Simulation summary

formula  symmetry  theory  remark  formation energy [eV/atom]
Eu3Au3Sb4  I-43d  PBE+U  -  -0.70
MnCs2O2  Ibam  PBE+U  -  -1.55
PtWS4  P-6m2  PBE+D3(BJ)  -  -0.36
Sc2YN3  C2/m  PET-OMat-S (machine-learned potential)  -  -1.86
Pb4ZnSe4S4  R3m  DFT (PBE)  -  -0.15
MoTiSi  P-62m  SevenNet-0 (machine-learned potential)  -  -0.75
SnAlPbLaO6  F-43m  DFT (r2SCAN)  -  -2.53
ZrTaS4  P2/m  rev-vdW-DF2  -  -1.52
Pb3Si3C4Ge2  P3m1  rev-vdW-DF2  -  0.71
GaBiO3  R-3c  SevenNet-l3i5 (machine-learned potential)  -  -1.45
PdSnS2  Imma  DFT (r2SCAN)  -  -0.44
Ni3Ba2KO6  Fmmm  PBE+U  -  -1.70
ordered SnS0.25Se0.75  P4/mmm  DFT (PBEsol)  -  -0.44
ordered Hf0.5Ti0.5C  Cm  DFT (PBE)  -  -0.90
HfSi4C5  I-4  DFT (PBEsol)  -  -0.14
Zn2GeSiN4  P21  optB88-vdW  doubtful: it includes the strain energy of another functional's geometry  -0.60
SnH4  Cmcm  DFT (PBEsol)  -  0.16
NbRuSr2O6  P4/mcc  DFT (PBEsol)  -  -2.54
Ba2InSbSe5  Cmc21  DFT (PBEsol)  -  -1.18
WNbO4  Pmmm  DFT (PBEsol)  doubtful: it includes the strain energy of another functional's geometry  -2.26
CoWGe  P3112  LAK  -  0.43
ordered GeS0.125Se0.875  Cm  rev-vdW-DF2  -  -0.27
Nb4SiCN2  C2/m  DFT (LDA)  -  -0.97
ordered Rb2Zn0.5Hg0.5Cl4  Pm  DFT (PBEsol)  -  -1.56